First-principles data

- Y6As3TeS2 (C2/m): r²SCAN electronic density of states at the Fermi level N(EF) 0.33 per eV per atom
- Ag2NiRhO4 (P2/m): r2SCAN+U silver 4d occupation number per atom 9.7, normalized first moment of the occupied Ag 4d projected density of states about EF -3.72 eV, nickel 3d occupation number per atom 8.2, normalized first moment of the occupied Ni 3d projected density of states about EF -3.24 eV, rhodium 4d occupation number per atom 7.1, normalized first moment of the occupied Rh 4d projected density of states about EF -2.88 eV